Computed values

CdAg4Ge2S7 (Cc)
functional: r²SCAN
static k value: 10.0

Er4Na5Si4O16F (I-4)
functional: r²SCAN
maximum longitudinal piezoelectric modulus e: 0.16 C/m2
effective d33 along the optimum direction: 1.6 pC/N
max. piezo charge constant d (shear mode): 7.0 pC/N
magnitude of the piezoelectric charge constant under hydrostatic pressure: 0.0 pC/N
maximum g33 over all directions: 16.4 mV m/N
maximum piezoelectric coupling k² for the thickness mode: 0.1 %

AgBiSe2O8 (I-4)
functional: r²SCAN
remark: signs depend on the cell's orientation
ionic contribution to the Pockels coefficient r13: 6.35 pm/V
ionic contribution to the Pockels coefficient r51: 3.78 pm/V
ionic contribution to the Pockels coefficient r41: 0.71 pm/V
ionic contribution to the Pockels coefficient r63: -0.11 pm/V

Ta2O5 (Pmma), holes
functional: HSE06 + SOC
Seebeck coefficient at 300 K and a carrier concentration of 1e+18 cm⁻³: 579 uV/K
Seebeck coefficient at 300 K and a carrier concentration of 1e+19 cm⁻³: 382 uV/K
Seebeck coefficient at 300 K and a carrier concentration of 1e+20 cm⁻³: 193 uV/K
Seebeck coefficient at 300 K and a carrier concentration of 1e+21 cm⁻³: 63 uV/K